non-crystalline Ta$_{2}$O$_{5}$, reaction Ta-O + H2S → Ta-SH + H-O of one molecule with one Ta-O bond, one typical scissile bond of 1.9 Å in the bare host, first coordination shell of the Ta to be attacked: 6 O, of the leaving O: 2 Ta subtending 141° by r2SCAN+rVV10 (remark: a learned potential made the glass) → Bader charge on the attacked Ta atom 2.90 e, Bader charge q(O) of the leaving atom -1.15 e